Calculated properties

Crystal; Symmetry; Case; Theory; Remark; Result
diamond cubic Si; Fd-3m; complex formed by an oxygen interstitial and a nitrogen interstitial, overall spin moment 0 μB when the defect charge is +1, 1 μB when it is 0; HISS; "one charge is never the lowest (negative U); one vibration describes it poorly; such values missed their lab check"; "Huang–Rhys factor for lattice relaxation after the charge-state change 0 → +1, evaluated in charge state +1 17; effective phonon energy ħΩ in charge state +1, along the +1/0 configuration coordinate 51 meV; effective phonon energy ħΩ in charge state 0, along the +1/0 configuration coordinate 25 meV; emission FWHM at 0 K for hole capture in charge state 0 0.16 eV"
clean monoclinic ZrO2(-111); -; ordered monolayer of the thiol C12H23F3S (R-SH → RS* + H*, R = 12,12,12-trifluorododecyl, H* on a surface anion); r²SCAN+rVV10 on rev-vdW-DF2 geometries; "not checked against measurements; a small difference, which magnifies errors; at one density or more, protons moved, so the layer isn't quite the equation's product"; ΔE per added molecule (2.25 → 4.51 molecules/nm², ΔE < 0 favorable) -1.4 eV
iridium oxide IrO2; P42/mnm; lithium-for-iridium substitution, chemical potentials bounded by the elemental phases or spontaneous vacancy formation, competing compounds not considered; optB86b-vdW on r²SCAN geometries; not checked against measurements; "defect formation energy of dissolved Li, Ir-rich chemical potentials, bulk Li reference -1.67 eV; defect formation energy of dissolved Li, O-rich chemical potentials, bulk Li reference -4.50 eV"
Ru(0001) surface with a 1/4 ML p(2×2) oxygen adlayer in hcp hollow sites; -; "W atom (in F5W; bonded to 5 F, and to O of the surface) of the adsorbed product of the step WF6 → WF5* + F*, surface coverage 0.99 nm⁻²"; PBEsol ΔSCF on r²SCAN+rVV10 geometries; "not checked against measurements; the product may have lower forms; less sure for a transition metal in a compound"; EB(W 4f7/2) + Φ(adsorbate-free surface) − EB(W 4f7/2 of W bonded to 6 F in gas-phase WF6) -5.63 eV
N replacing O near the interface of an amorphous HfO2 layer on amorphous InGa3Zn2O8; -; layer: amorphous InGa3Zn2O8, distance from interface 1: 0.1 Å, bonded atoms: 2 Hf + 1 In; r2SCAN meta-GGA; "one site in one model; one charge is only metastable; the glass itself may hold the carrier; includes a wider rearrangement of the stack; not converged with the cell's size; the same calculation in HSE06 missed its lab check"; "trap energy ET − EV for the +3/+2 transition, with respect to the a-InGa3Zn2O8 valence band 2.02 eV; trap energy ET − EV for the +2/-1 transition, with respect to the a-InGa3Zn2O8 valence band 2.05 eV"
reactant complex of the gas-phase abstraction W((CH3)3CN)2(N(CH3)2)2 + H → W((CH3)3CN)2(CH3NCH2)(N(CH3)2) + H2; -; spin multiplicity 2; PW6B95-D3(BJ)//ωB97X-D3(BJ); not checked against measurements; 298 K enthalpy referenced to the isolated reactants -45.7 kJ/mol
wurtzite-type ZnS with cadmium substituted on 50% of the cation sites; -; zero stress, one Zn24Cd24S48 special quasirandom structure (SQS), single-domain; r²SCAN+rVV10; -; "clamped-ion piezoelectric coefficient e33 -0.69 C/m²; internal-relaxation part of the piezoelectric stress coefficient e33 1.07 C/m²; elastic stiffness coefficient C33, clamped-ion contribution 158 GPa"
a 6-layer stack of WSe2 in AbA BcB CaC BcB CaC AbA stacking; -; sites lettered from the bottom, anions in capitals; DFT-LDA; not checked against measurements; "change in average atomic-site electrostatic potential from layer 1 to layer 2 (numbered from the bottom up) -52.5 mV; change in average atomic-site electrostatic potential from layer 2 to layer 3 (numbered from the bottom up) -63.2 mV; change in average atomic-site electrostatic potential from layer 3 to layer 4 (numbered from the bottom up) 60.8 mV; change in average atomic-site electrostatic potential from layer 4 to layer 5 (numbered from the bottom up) -63.6 mV; change in average atomic-site electrostatic potential from layer 5 to layer 6 (numbered from the bottom up) -78.3 mV"
clean (0001) surface of cobalt; -; C atom (bonded to H and 2 C) of intact adsorbed PhSH, surface coverage 1.19 nm⁻²; r²SCAN+rVV10; at best metastable, as a reacted form is lower; "d(C–H) 1.09 Å; d_C-C 1.44 Å; height along the surface normal, measured from the adsorbate-free slab's topmost heavy atom 2.1 Å"
a-InGaO (In:Ga = 1:5); -; "In atom (bonded to 5 O; 3.80 Å from the defect) at interstitial H (charge -1; as H on metal; nearest metals In at 1.8 Å, Ga at 2.5 Å, Ga at 2.7 Å, Ga at 2.9 Å and Ga at 3.0 Å)"; r2SCAN meta-GGA; "such values missed their lab check, which had only other elements; a learned potential made the glass; usually not the lowest form at this charge"; "indium-115 quadrupolar coupling C_Q 300 MHz; quadrupolar asymmetry parameter ηQ 0.39"
bond-switch-generated a-SiO2 of normal density; -; reaction Si-O + HBr → Si-Br + H-O of one molecule with one Si-O bond, for one 1.62 Å Si–O bond chosen for its low-energy transition state, attacked Si coordinated by 4 O, leaving O by 2 Si, Si–O–Si angle 122°; r²SCAN+rVV10; "this method missed its lab check on reaction energies; the glass is a bond-switching model; the attacked bond doesn't fully break"; energy of the product minus that of the free molecule plus the empty glass 0.35 eV
diffusion of the pair of substitutional S and a vacancy on Ru sites along the coincidence interface of RuAl(110) with Ta-terminated WC-type TaN(0001); -; 6:10 supercell match, relative rotation 24.7°, with the strain (1.6% and -0.5%) applied to TaN; RPBE; "the same calculation in r2SCAN missed its lab check; an idealized interface"; "[001] migration barrier 3.55 eV; [1-10] migration barrier 3.55 eV"
neutral hydrolysis in water of the Si–C linkage in Si(OH)3–CF3 (cluster model of a low-k film as made or after plasma exposure); -; model with 3 extra explicit waters, reacting associatively in pure water; ωB97M-V/SMD//B3LYP-D4; this method missed its lab check; "electronic energy change on forming the reactant complex from the isolated reactants -47.1 kJ/mol; TS1 electronic energy relative to the free reactants (Si-O bond forms) -34.3 kJ/mol; electronic energy ΔE of the addition intermediate referenced to the free reactants -44.1 kJ/mol; TS2 electronic energy referenced to the free reactants (Si-C bond-breaking step involving 2 H transfers) 34.9 kJ/mol; electronic energy of the post-reaction complex with respect to the separated reactants -158.1 kJ/mol"
trivalent Si center back-bonded to two N atoms and one O atom near the Si(001)/Si2N2O interface; -; 3.4 Å into the amorphous Si2N2O from interface 2, total charge 0, reaction: Si• + HF → Si-F + H; RPBE; "one path at one site in one model; the released atom ends up bonded, not free; an end point may not be fully relaxed; more than one step, with one saddle converged; not checked against measurements"; relative energy of the transition state (zero: separated neutral dangling bond and HF gas molecule) 1.62 eV
tetragonal P42/nmc ZrO2 with La substituting 6.25% of the cation sites and Cl substituting 3.12% of the anion sites; -; zero external stress, random alloy modelled by one Zr30La2O62Cl2 SQS; HSE06 hybrid DFT; "not checked against measurements; the tetragonal cell is distorted, and is tetragonal only on average"; "shortest edge length of the pseudo-cubic unit cell 5.154 Å; intermediate axis length of the pseudocubic unit cell 5.201 Å; largest of the three pseudocubic cell lengths 5.276 Å"
polar orthorhombic (Pca21) ZrO2 with Sr on 6.25% of the cation sites and Nb on 12.5% of the cation sites; -; stress-free, one quasi-random Zr26Nb4Sr2O64 cell, uniform polarization reversal with oxygen crossing the cation planes, through Pbcm; DFT-LDA; "the same calculation in r2SCAN+rVV10 missed its lab check; real films switch at far lower fields"; "intrinsic coercive field from max. dE/dP along the path, forward switching 13.3 MV/cm; Ec,int from the path's maximum slope, backward direction 15.9 MV/cm"